{"compound": "IrB", "space_group": "Pm-3m", "method": "DFT-PBE", "heat of formation [eV/atom]": 0.15}
{"compound": "SrCdSn", "space_group": "P63mc", "method": "DFT-r2SCAN", "heat of formation [eV/atom]": -0.63}
{"compound": "KMnF4", "space_group": "R-3", "method": "DFT-r2SCAN", "heat of formation [eV/atom]": -2.97}
{"compound": "PdB2S4", "space_group": "C2/m", "method": "r2SCAN+rVV10", "heat of formation [eV/atom]": -0.41}
{"compound": "Pb2HgCl6", "space_group": "C2/m", "system": "spin-restricted", "method": "DFT-r2SCAN", "heat of formation [eV/atom]": -1.16}
{"compound": "Rb2Ba(O2)2", "space_group": "I-42d", "method": "DFT-r2SCAN", "heat of formation [eV/atom]": -1.51}
{"compound": "Tl2Hg3S4", "space_group": "C2/c", "method": "DFT-r2SCAN", "heat of formation [eV/atom]": -0.31}
{"compound": "Fe3Br2Cl6", "space_group": "P1", "method": "DFT-r2SCAN", "heat of formation [eV/atom]": -0.98}
{"compound": "Tl2HfO3", "space_group": "Pnma", "method": "DFT-r2SCAN", "heat of formation [eV/atom]": -2.18}
{"compound": "Gd6IrAu2", "space_group": "P-62m", "method": "DFT-r2SCAN", "heat of formation [eV/atom]": -0.62}
{"compound": "Li3ScO3", "space_group": "Cm", "method": "DFT-r2SCAN", "heat of formation [eV/atom]": -2.67}
{"compound": "Ni2Ru(CN)6", "space_group": "P-31m", "method": "DFT-r2SCAN", "heat of formation [eV/atom]": 0.24}
{"compound": "TaMoS", "space_group": "P4/nmm", "method": "DFT-PBE", "heat of formation [eV/atom]": -0.48}
{"compound": "C4N4S", "space_group": "P-1", "method": "r2SCAN+D4", "heat of formation [eV/atom]": 0.48}
{"compound": "NaBaBO3", "space_group": "C2/m", "method": "DFT-r2SCAN", "heat of formation [eV/atom]": -2.74}
{"compound": "Pb5S4I2", "space_group": "R-3m", "method": "rev-vdW-DF2", "heat of formation [eV/atom]": -0.60}